DFT results

* Nb$_2$SiO$_4$ [Fd$\bar{3}$m, No. 227]: DFT (r2SCAN) shear modulus 107 GPa, modulus of elasticity in tension 278 GPa
* Mn$_4$NH$_3$ [Pm$\bar{3}$m, No. 221]: DFT (r2SCAN) compression modulus 110 GPa
* PbYF$_7$ [P2$_1$, No. 4]: hybrid DFT (HSE06) calculated electronic band gap 5.2 eV
* ordered Sb$_2$Se$_{1.5}$S$_{1.5}$ [P2$_1$/m, No. 11]: r²SCAN+rVV10 net magnetic moment μ 0.0 μB per atom